Simulation summary

Mo$_3$AlC$_2$ [P6$_3$/mmc], with the lattice vectors of Mo$_3$GaC$_2$; PBEsol; bulk modulus 240 GPa
PbSrSTe [R3m]; PBEsol; bulk modulus 46 GPa